Calculated properties

| compound | symmetry | system | method | net magnetic moment μ [μ_B/atom] |
|---|---|---|---|---|
| AmI2 | P21/c, #14 | - | PBEsol+U | 2.33 |
| HfTi2VSe8 | P2/m, #10 | - | HISS | 0.15 |
| FeCoPt | P-6m2, #187 | (11-20)-oriented surface, 10.2 Å film | r2SCAN | 1.78 |
| CsCuF3 | P4/mbm | (101) surface, 6.7 Å film | PBEsol | 0.00 |
| YTi2Ga2 | I4/mmm, #139 | - | LDA | 0.18 |
| CaCu3Si2Ge2O12 | C2/m, #12 | - | optB86b-vdW+U+SOC | 0.15 |
| BaAgCrTe3 | P21/m | - | HSE06 | 0.50 |
| MoBr2Cl2 | C2/m, #12 | - | vdW-DF | 0.19 |